{"compound": "hexagonal Ga3N2P", "space_group": "#186", "method": "HSEsol", "calculated electronic band gap [eV]": 0.0}
{"compound": "TaSi", "space_group": "P63/mmc", "system": "at 4.5 GPa", "method": "optB88-vdW", "calculated electronic band gap [eV]": 0.0}
{"compound": "orthorhombic MgCdZn2S4", "space_group": "#38", "method": "DFT (PBE)", "calculated electronic band gap [eV]": 2.2}
{"compound": "trigonal PbCd2ZnSe4", "space_group": "#156", "system": "at 4.5 GPa", "method": "revPBE+D3", "calculated electronic band gap [eV]": 1.2}